Computed values

PET-OMAD-S (machine-learned potential) gives Mg₆SiCTe₂ (#225) a cell volume per atom of 21.0 Å³ per atom.